{"compound": "cubic Mg3CdTe4", "space_group": "P-43m", "system": "vanadium substituting for Cd, atomically ordered alloy", "method": "r2SCAN+rVV10", "shortest V–Te separation, defect charge 0 [Å]": 2.76, "V displacement from the ideal lattice site, charge state 0 [Å]": 0.16}